Computed values

| Formula | Symmetry | System | Functional | Remark | Result |
|---|---|---|---|---|---|
| In2Al4P5Sb | P3m1 | - | LDA | - | theoretical widest gap near the Fermi level 0.329 eV; theoretical gap between filled and empty levels 0.329 eV |
| Al₄Cu₃Ir₄Mo | C2, No. 5 | - | HSE06 | - | theoretical band gap 0.00 eV |
| Tl2MnCl2Br4 | I4/mmm | - | r2SCAN+rVV10 | - | magnetic moment 0.33 μB/atom |
| PdFeCu3Ni2 | P1 | - | HSE06 | doubtful: it includes the strain energy of another functional's geometry | formation energy -0.07 eV/atom |
| LaMg₆Y | P4/mmm, No. 123 | - | PBEsol | - | bulk modulus 40 GPa |
| AcCuF₆ | R3̄m, No. 166 | - | PBEsol | - | electron effective mass 1.16 m_e |
| CHfTeZr(112̄0) | P3̄m1, No. 164 | 7.0 Å film | PBEsol | - | surface energy 1.86 J/m2 |
| Cd₂S₂SeZn | Cm, No. 8 | - | r2SCAN | - | lattice constant a 21.37 Å; lattice constant b 4.076 Å; lattice constant c 7.125 Å |
| AlFeMn₂ | P4mm, No. 99 | Ni dopant on a Mn site (NiMn) (next to 4 Al and 8 Mn), 1 in 16 | r2SCAN | doubtful | density of states within about 0.4 eV of the Fermi level 0.688 states/eV per atom; spin polarisation near the Fermi level -30.54 %; net spin moment of the cell 4.687 μB; largest spin moment on one atom 3.827 μB |
| MgZrAu6 | C2/m | Hf substituting for Zr, 1 in 4 | optPBE-vdW | - | substitution energy 0.12 eV |
| CaMo6Te6 | P-6 | neutral Ca-on-Mo antisite (site 1 of 2), 26-atom cell | r2SCAN | - | mean outward shift of the defect site's first shell of neighbours 0.064 Å; largest shift of a host atom 0.363 Å |
| ordered Sn₀.₅Ge₀.₂₅Si₀.₂₅ | Ama2, No. 40 | - | r2SCAN+SOC | - | density of states within about 0.4 eV of the Fermi level 0.101 states/eV per atom |